{"compound": "cubic SrMnO₃", "method": "r²SCAN+U+rVV10 fit to orders, mean field", "mean-field T_N from exchange constants fitted to magnetic orderings [K]": 255}